As diffusion along the Σ9 (221)[1-10] symmetric tilt grain boundary in fcc Cu
functional: RPBE
remark: the same calculation in r2SCAN missed its lab check
segregation energy from the Cu lattice interior, most stable bulk site as reference (negative = stable segregation): -0.34 eV